crystal	space group	case	functional	theoretical band gap [eV]
NiAgSrAs2	I-4m2, #119	biaxial ε∥ = +2%, (001) plane	GGA-PBEsol	0.00